(010)-oriented monoclinic La₂MnNiO₆ surface [P2₁/c], 8.1 Å slab / GGA-PBEsol / VBM depth below vacuum: 4.82 eV
(100)-oriented orthorhombic Cd₄HgSSe₄ surface [Imm2], 8.6 Å slab / vdW-DF2 / VBM depth below vacuum: 5.94 eV